crystal  case  functional  remark  Mo-N distance in the transition state (breaking bond) [Å]  magnitude of the transition state's imaginary frequency (rigid slab) [cm-1]  net Bader charge on the adsorbate in the transition state [e]  zero-point correction to the forward barrier [eV]
Mo((CH3)3CN)2(N(CH3)2)2* → Mo((CH3)3CN)2(N(CH3)2)* + N(CH3)2* on Mo(321) at an B precoverage of 16.2 nm⁻²  1.67 nm² surface supercell  rev-vdW-DF2  -  2.73  178  -1.21  -0.03
reaction Mo((CH3)3CN)2(CH3NCH2)(N(CH3)2)* → Mo((CH3)3CN)2(N(CH3)2)* + CH3NCH2* on Si-terminated Mo5Si3(110)  -  rev-vdW-DF2  the barrier may be too low, as DFT didn't follow the whole path  2.81  69  -1.57  0.00